Compound & Symmetry & System & Functional & Remark & Overall reaction energy per atom removed [eV] \\
\hline
GaF3(01-12) at its fivefold site & - & reaction Ga* + 3 F* + NMe3(g) → Ga vacancy + GaF3(NMe3)(g) at a top Ga atom (originally bonded to 5 F), lateral cell area of 2.01 nm² & r2SCAN+rVV10 & not checked against measurements & 2.72 \\
solid BaF2 & Fm-3m & etch reaction BaF2(s) + 2 CO(g) → BaF2(CO)2(g) & r2SCAN+rVV10 & - & 3.53 \\
HfF4(-111) & - & reaction Hf* + 4 F* + 4 SiCl4(g) → Hf vacancy + HfCl4(g) + 4 SiFCl3(g) at a top Hf atom (originally bonded to 6 F), 1.78 nm² cell & HSE06-D3(BJ)//r2SCAN+rVV10 & r2SCAN+rVV10 missed its lab check on which materials etch & 1.55 \\
bulk Y2O3 & Ia-3 & etch reaction 1/2 Y2O3(s) + 3 HCl(g) + 2 pyridine(g) → YCl3(py)2(g) + 1.5 H2O(g) (py = pyridine) & RPBE//r2SCAN+rVV10 & only r2SCAN+rVV10 has a lab check's verdict & -1.80 \\
fluorinated MgO(111), with 13.1 F per nm² & - & reaction Mg* + 2 F* + Al(CH3)3(g) → Mg vacancy + MgF(CH3)(g) + AlF(CH3)2(g) at a top Mg atom (originally bonded to 3 O and 3 F), lateral cell area of 1.22 nm² & HSE06-D3(BJ)//r2SCAN+rVV10 & r2SCAN+rVV10 missed its lab check on which materials etch & 7.00 \\
HfOF2 (amorphous) & - & reaction Hf* + 4 F* + 3 Ga(NMe2)3(g) → Hf vacancy + HfF(NMe2)3(g) + 3 GaF(NMe2)2(g) at a top Hf atom (originally bonded to 6 F), lateral cell area of 1.39 nm² & RPBE//r2SCAN+rVV10 & r2SCAN+rVV10 missed its lab check on which materials etch; one site of one small amorphous model & 1.79 \\
SrF2(111) & - & reaction Sr* + 2 F* + NH3(g) → Sr vacancy + SrF2(NH3)(g) at a top Sr atom (originally bonded to 7 F), lateral cell area of 1.29 nm² & r2SCAN+rVV10 & not checked against measurements & 5.93 \\
solid LaCl3 & P63/m & etch reaction LaCl3(s) + NH3(g) → LaCl2(NH2)(g) + HCl(g) & rev-vdW-DF2//r2SCAN+rVV10 & only r2SCAN+rVV10 has a lab check's verdict & 4.48 \\